Crystal & Symmetry & Case & Theory & Remark & Result \\
\hline
F at the coincidence interface of Rh(111) with N-terminated WC-type TaN(0001) & - & one solute atom per 1.00 nm², matched at 16:13 surface cells, rotated by 13.9°, TaN strained by 1.5% and 1.5% & RPBE & not checked against measurements; an idealized interface, with no sites tried inside the TaN & min E_seg vs. substitutional solute in bulk Rh (E_seg < 0: segregation favored) -1.80 eV \\
the reaction Al(C2H5)* + H* → Al* + C2H6* on Al-terminated θ-CuAl2(001) & - & - & harmonic transition-state theory on r2SCAN+rVV10//rev-vdW-DF2 & the same calculation in rev-vdW-DF2 missed its lab check on barriers & log10 of the reverse rate constant in s⁻¹ at 300 °C, per site at unit coverages -4.0 \\
gas-phase oxidative addition Ru(chd)(CO)2 + HCl → RuH(chd)Cl(CO)2 & - & chd: 1,3-cyclohexadiene & transition-state theory with Eckart tunneling on r2SCAN-D4//ωB97X-D3(BJ) & the same calculation in ωB97M-V missed its lab check on rates; part of the path wasn't followed, so the barrier may be higher; a lower saddle may exist; overstated, as the saddle lies below the reactants; may be far slower at low pressure & log₁₀[k∞(100 °C)/(cm³ molec⁻¹ s⁻¹)] -10.1; log₁₀[k∞(200 °C)/(cm³ molec⁻¹ s⁻¹)] -10.8; log₁₀[k∞(300 °C)/(cm³ molec⁻¹ s⁻¹)] -11.2; log₁₀[k∞(400 °C)/(cm³ molec⁻¹ s⁻¹)] -11.5 \\
V_O–2F complex near the interface of a-HfO2 on a-InGa3Zn2O8 & - & 1.0 Å into the amorphous HfO2 from interface 1 & r²SCAN & one site in one model; one charge is only metastable; the glass itself may hold the carrier; the same calculation in HSE06 missed its lab check & Et − Ev (+2/0), a-InGa3Zn2O8 0.12 eV; Et − Ev (+1/0), a-InGa3Zn2O8 -0.36 eV \\
GaInO4Zn & P2/m & native Ga interstitial (Ga_i), with its cations ordered, in its lowest form at each charge & r²SCAN & the same atoms are lower as another defect; not checked against measurements & minimum eigenvalue of the elastic dipole tensor P(q = +3), electron chemical potential at the VBM (positive for a defect that expands the host) 9.4 eV; intermediate principal double-force moment of the defect (elastic dipole, positive = expansive), charge +3, Fermi level at the top of the valence band 16.4 eV; highest principal component of the elastic dipole tensor, P_max (charge state +3, Fermi level at the valence band maximum, positive for expansion of the host) 40.8 eV \\
Al-doped m-Hf0.5Zr0.5O2 (P21/c), 12.5 cat% Al, with 3.12% compensating O vacancies & - & clamped to the polar phase's (111) plane at +2% biaxial strain, in its own lowest orientation, one quasi-random Hf14Zr14Al4O62 cell & r2SCAN+rVV10 & - & Z*(Al), mean 3.38 e; Z*(Hf), mean 5.09 e; Z*(Zr), mean 5.15 e; Z*(O), mean -2.53 e \\
β-Si3N4(0001) (6.0 NH2/nm², 6.0 NH/nm²) & - & N atom (in F4H2MoN; bonded to 2 H and Mo) of the adsorbed product of the step N-MoF5* + NH3 → N-MoF4(NH2)* + HF (earlier: MoF6 binds at N-H and loses F as HF), coverage 0.67 per nm² & r2SCAN+rVV10 & the product may have lower forms & bond length d(N-H) 1.01 Å; bond length d(N-Mo) 1.93 Å; z − z(top heavy atom of the adsorbate-free surface) 2.6 Å \\
bare Si(100) p(2×2) surface with tilted dimers & - & surface Si atom (bonded to 3 Si, and to Si of the adsorbate; 0.2 Å below the adsorbate-free surface's top heavy atom) beside reacted SiMe3(OH) (split into C3H9Si (on Si) and OH (on Si)), coverage 0.85 per nm² & r2SCAN+rVV10 & other products may be lower & lower end of the Si–Si bond-length range 2.36 Å; largest bonded Si–Si distance 2.41 Å; Si–Si bond length to the adsorbate 2.35 Å \\